Computed values

Q: What does HSE06+D3 give for a two-dimensional crystal of GaIn5Se3S3 (space group Cm, #8) (1L nanosheet)?
A: The calculated E_gap is 2.44 eV.

Q: What does r2SCAN give for the (100) surface plane of FeMnBaAs2 (space group I-4m2, #119) (t_film = 3.9 Å)?
A: The calculated E_gap is 0.00 eV.

Q: What does HSE03 give for Mo5Nb6Ge (space group Immm, #71)?
A: The calculated E_gap is 0.00 eV.

Q: What does LDA give for the (10-10) surface plane of Ni3Nb2Si Laves phase (t_film = 12.5 Å)?
A: The calculated E_gap is 0.00 eV.

Task: estimate the PBEsol result for Ga3Al3N2P3As (space group Cm, #8) (remark: doubtful: the gap is so narrow that the bands may be crossed or inverted).
Answer: calculated E_gap 0.11 eV

Task: estimate the PBEsol result for Sn2CdBeAs4 (space group I-4, #82) (remark: doubtful: the gap is so narrow that the bands may be crossed or inverted).
Answer: calculated E_gap 0.08 eV

Q: What does r2SCAN give for the (10-10) surface plane of Sn6CuAu2Ni3 (space group P-31m, #162) (t_film = 6.1 Å)?
A: The calculated E_gap is 0.00 eV.

Q: What does BEEF-vdW give for the (110) surface plane of Bi2Sn2Au3 (space group C2/m, #12) (t_film = 12.1 Å)?
A: The calculated E_gap is 0.00 eV.